Computed values

LaYCo₄Cd₄As₄ (No. 6)
functional: PBE
remark: doubtful: it includes the strain energy of another functional's geometry
formation energy: -0.2 eV atom⁻¹

Ce₃GaBr₃ (No. 221)
functional: PBE
formation energy: -1.2 eV atom⁻¹

ZrSe₂ (No. 137)
functional: MACE-MPA-0 (machine-learned potential)
remark: doubtful: it includes the strain energy of another functional's geometry
formation energy: -1.1 eV atom⁻¹

WPI (No. 187)
functional: MACE-MPA-0 (machine-learned potential)
remark: doubtful: it includes the strain energy of another functional's geometry
formation energy: 0.3 eV atom⁻¹

TaMoS2Se2 (P3m1)
functional: optB88-vdW
remark: doubtful: it includes the strain energy of another functional's geometry
formation energy: -0.9 eV atom⁻¹

YSc2InN4 (I4/mmm)
functional: PET-MAD-S 1.6 (machine-learned potential)
formation energy: -1.5 eV atom⁻¹

Hf₂TiMoSi₄ (No. 25)
functional: PBE
formation energy: -0.4 eV atom⁻¹

AuBiTeSe (No. 160)
functional: PBE
remark: doubtful: it includes the strain energy of another functional's geometry
formation energy: -0.1 eV atom⁻¹